When adsorbed Ti(CH3)Br3 + adsorbed H → adsorbed TiBr3 + adsorbed CH4 on Al-terminated Al3Ti(110) is calculated with harmonic transition-state theory on RPBE//rev-vdW-DF2, the log10 of the forward rate constant in s⁻¹ (200 °C, per site at unit coverages) is 5.6, the log10 of the forward rate constant in s⁻¹ (300 °C, per site at unit coverages) is 7.0 and the log10 of the forward rate constant in s⁻¹ (400 °C, per site at unit coverages) is 8.0.
When the decomposition of Si3H8* into SiH3SiH2SiH2* and H* over Si/Ti-terminated TiSi2(131) in the C54 phase (lattice constants ordered a < b < c) is calculated with harmonic transition-state theory on optB88-vdW//rev-vdW-DF2 (remark: the same calculation in rev-vdW-DF2 missed its lab check on barriers; it probably has a faster way to split), the log10 of the forward rate constant in s⁻¹ (200 °C) is 13.0, the log10 of the forward rate constant in s⁻¹ (300 °C) is 13.1, the log10 of the forward rate constant in s⁻¹ (400 °C) is 13.1 and the log10 of the reaction probability per collision from the gas (300 °C) is 0.0.
We ran harmonic transition-state theory on optB88-vdW//rev-vdW-DF2 on the surface step CH2CH(ads) → CH2(ads) + CH(ads) on CsCl-structured RuSi(110) with mixed Ru/Si termination (remark: the same calculation in rev-vdW-DF2 missed its lab check on barriers) and found that its log10 of the forward rate constant in s⁻¹ (200 °C) is -3.3, its log10 of the forward rate constant in s⁻¹ (300 °C) is -0.4, its log10 of the forward rate constant in s⁻¹ (400 °C) is 1.6 and its log10 of the backward rate constant in s⁻¹ (300 °C, per site at unit coverages) is 6.6.
When the elementary step CHCCHCHC* + * → CCHCHC* + CH* on Ru(10-11) is calculated with harmonic transition-state theory on optB88-vdW//rev-vdW-DF2 (remark: the same calculation in rev-vdW-DF2 missed its lab check on barriers), the log10 of the forward rate constant in s⁻¹ (200 °C) is 6.3, the log10 of the forward rate constant in s⁻¹ (300 °C) is 7.5, the log10 of the forward rate constant in s⁻¹ (400 °C) is 8.3 and the log10 of the backward rate constant in s⁻¹ (300 °C, per site at unit coverages) is -1.0.
We ran harmonic transition-state theory on optB88-vdW//rev-vdW-DF2 on NH3(ads) → NH2(ads) + H(ads) on NiSi(111) with mixed Ni/Si termination (remark: the same calculation in rev-vdW-DF2 missed its lab check on barriers) and found that its log10 of the forward rate constant in s⁻¹ (200 °C) is 6.7, its log10 of the forward rate constant in s⁻¹ (300 °C) is 7.6, its log10 of the forward rate constant in s⁻¹ (400 °C) is 8.3, its log10 of the backward rate constant in s⁻¹ (300 °C, per site at unit coverages) is 1.1 and its log10 of the reaction probability per collision from the gas (300 °C) is 0.0.
When the decomposition of adsorbed SiI2CH3 to adsorbed SiICH3 and adsorbed I on the silicon-terminated (10-11) face of hexagonal MoSi2 is calculated with harmonic transition-state theory on optB88-vdW//rev-vdW-DF2 (remark: the same calculation in rev-vdW-DF2 missed its lab check on barriers; the surface itself rearranges), the log10 of the forward rate constant in s⁻¹ (200 °C) is 11.2, the log10 of the forward rate constant in s⁻¹ (300 °C) is 11.5, the log10 of the forward rate constant in s⁻¹ (400 °C) is 11.7 and the log10 of the backward rate constant in s⁻¹ (300 °C, per site at unit coverages) is 4.5.
When SiHN(CH3)2* → SiN(CH3)2* + H* on the Si-terminated Mo5Si3(110) surface is calculated with harmonic transition-state theory on r2SCAN+rVV10//rev-vdW-DF2 (remark: the same calculation in rev-vdW-DF2 missed its lab check on barriers), the log10 of the forward rate constant in s⁻¹ (200 °C) is 8.0, the log10 of the forward rate constant in s⁻¹ (300 °C) is 8.9, the log10 of the forward rate constant in s⁻¹ (400 °C) is 9.6 and the log10 of the backward rate constant in s⁻¹ (300 °C, per site at unit coverages) is 5.5.
When the reaction Ni(CO)4* → Ni(CO)3* + CO* on Al/Ni-terminated NiAl(110) precovered with 2.1 C2H5 per nm² (0.94 nm² cell) is calculated with harmonic transition-state theory on r2SCAN+rVV10//rev-vdW-DF2 (remark: the same calculation in rev-vdW-DF2 missed its lab check on clean surfaces' barriers; an adsorbed state may be short-lived; no saddle was found on the path; may be too fast, as any rise to the separated fragments isn't counted), the log10 of the forward rate constant in s⁻¹ (200 °C) is 13.0, the log10 of the forward rate constant in s⁻¹ (300 °C) is 13.1 and the log10 of the forward rate constant in s⁻¹ (400 °C) is 13.1.